compound & theory & remark & Schottky barrier height for electrons [eV] & Schottky barrier height for holes [eV] \\
\hline
interface between VH2 and InGaP2(001) & r²SCAN with HSE06 band edges & this method failed its lab check & 0.68 & 1.05 \\
interface between MgGa2 and 6H-SiC(000-1) & r²SCAN with HSE06 band edges & this method failed its lab check & 1.88 & 1.03 \\